crystal, symmetry, system, theory, remark, substitution energy [eV]
CdHg3ZnSe5, Imm2, "As substituting for Se (site 4 of 5), 1 in 15", DFT-HSE06, doubtful: it includes the strain energy of another functional's geometry, 1.99
In3Ga5P2As6, P1, "Zn substituting for In (site 3 of 3), 1 in 6", DFT-PBEsol, -, 0.23
LiH2OCl, Pmma, "F replacing O (F_O), site fraction 1/8", DFT-r2SCAN, doubtful: the cell's symmetry or starting geometry may have kept it from a lower structure, 4.72
BiLa4As2Se, P2/m, "Mn replacing Bi (Mn_Bi), site fraction 1/4", DFT-r2SCAN, -, 4.26
FeZr6Sb2, P31m, "Ta replacing Zr (Ta_Zr) (14-fold site), site fraction 1/18", DFT-HSE06, -, 0.29
In4NP2As, P1, "Ru substituting for In (site 3 of 4), 1 in 16", r2SCAN+rVV10, -, 2.32
Cu2Sb-type MnAlGe, P4/nmm, "Cu substituting for Mn, 1 in 8", DFT-HSE06, doubtful, 0.18
La3Ir7Pd2, C2/m, "Pt substituting for Ir (6-fold site), 1 in 21", DFT-r2SCAN, -, -0.75
Na4GeO4, P-1, "S replacing O (S_O) (site 2 of 4), site fraction 1/16", DFT-r2SCAN, -, 2.18
delafossite InAgO2, -, "Sb replacing In (Sb_In), site fraction 1/7", DFT-r2SCAN, doubtful, 1.98
IrB, Cmcm, "Co replacing Ir (Co_Ir), site fraction 1/16", DFT-HSE06, -, 1.30
Cu2Co8NbTi, Cm, "Pd replacing Cu (Pd_Cu) (next to 12 Co, 3 Cu and 1 Nb), site fraction 1/6", DFT-PBEsol, -, -0.66
AuRbCsP, Amm2, "Te replacing P (Te_P) (6-fold site), site fraction 1/8", r2SCAN+D3(BJ), doubtful, 0.06
γ-VH2, -, "Mo replacing vanadium (Mo_V), site fraction 1/16", DFT-PBEsol, -, 0.89
CoZr6Si2, P31m, "Zn replacing Co (Zn_Co), site fraction 1/6", DFT-PBEsol, -, 0.36
AlTi3, P63/mmc, "Ge replacing Ti (Ge_Ti), site fraction 1/18", MS-B86bl, doubtful: it includes the strain energy of another functional's geometry, -0.57
3R beta-CuCNS, R3m, "Ge replacing N (Ge_N), site fraction 1/13", MACE-MPA-0 (machine-learned potential), -, 3.17
PtSnTaS6, P1, "Nb replacing Ta (Nb_Ta), site fraction 1/4", rVV10, doubtful: it relaxed to a cell whose proportions differ from the given one's by over 8%, -0.13
BC8 Si, -, "Pd at a substitutional site (Pd_Si), site fraction 1/64", BEEF-vdW, doubtful: it includes the strain energy of another functional's geometry, 0.13
Sn3AlZn4Sr2, C222, "Ga replacing Zn (Ga_Zn) (site 2 of 3), site fraction 1/12", DFT-r2SCAN, -, 0.17
moncheite (PtTe2), -, "Cd replacing Pt (Cd_Pt), site fraction 1/9", DFT-HSE06, -, 1.54
D88 Zr5Si3, -, "Ta replacing Zr (Ta_Zr) (8-fold site), site fraction 1/20", r2SCAN+SOC, doubtful: it includes the strain energy of another functional's geometry, 0.34
Ti7CuAl6, P2/m, "Zr substituting for Ti (site 2 of 4), 1 in 14", DFT-HSE06, doubtful: it includes the strain energy of another functional's geometry, 0.11
Pt5S4Se5Te, P3m1, "Al replacing Pt (Al_Pt) (site 3 of 5), site fraction 1/15", SevenNet-l3i5+D3(BJ) (machine-learned potential), -, -1.13
Zr4CN3, P4/mmm, "S substituting for C, 1 in 4", r2SCAN+D3(BJ), -, 0.31
alpha-KTe, -, "substitutional rubidium on the potassium site (site 1 of 2), substitution level 1/18", DFT-PBEsol, -, 0.00
Mg2Hg4Se3Te3, P1, "Al substituting for Hg (site 3 of 4), 1 in 12", PET-OMat-S (machine-learned potential), -, -0.92
CaF2-type Al2Pt, -, "Mg replacing Pt (Mg_Pt), site fraction 1/8", DFT-PBEsol, -, 3.88
Mg2ZnGa9, P4/mmm, "Cd substituting for Ga (site 3 of 4), 1 in 18", r2SCAN+D3(BJ)-ATM, doubtful: it includes the strain energy of another functional's geometry, 0.19
rutile VO2, -, "Ge replacing O (Ge_O), site fraction 1/16", DFT-PBEsol, doubtful: the cell isn't fully relaxed, 4.46
InAuHf, P-6m2, "Ni replacing Au (Ni_Au), site fraction 1/12", DFT-HSE06, doubtful: it includes the strain energy of another functional's geometry, 0.32
Y3Ru2Au, P4/mmm, "Cd substituting for Au, 1 in 4", optB86b-vdW, doubtful: it includes the strain energy of another functional's geometry, 1.10